Ge₂BiSbS₅ (space group R3m); PBE0 (remark: doubtful: the step to a band edge, which was taken from another method's bands, may not hold here); calculated lowest direct bandgap 0.672 eV